First-principles data

According to optB88-vdW//rev-vdW-DF2, Co(PF2)(PF3)2 adsorbed on Al/Co-terminated CoAl(110) (remark: the same calculation in rev-vdW-DF2 missed its lab check; the program warned about an electronic state) has a formation energy (against Co(s), HF(g), PH3(g) and H2(g)) of -7.91 eV.